{"compound": "InGaZnO₄ in a low-density amorphous state at 5.24 g/cm³", "system": "In atom (bonded to 5 O; 3.65 Å from the defect) at an O vacancy holding one H (charge -1; as H on metal; the missing O was bonded to 2 In and 2 Zn; nearest metals Zn at 2.1 Å, In at 2.2 Å, In at 2.3 Å, Zn at 2.3 Å and Ga at 3.4 Å)", "method": "r²SCAN", "remark": "such values missed their lab check, which had only other elements; a learned potential made the glass; it may ionize in a larger cell; metals trap two of the electrons, and in HSE06 such forms are almost never as stable as charge +1; the sign means little, as η is near 1", "¹¹⁵In quadrupolar coupling constant C_Q [MHz]": 189, "quadrupolar asymmetry": 0.97}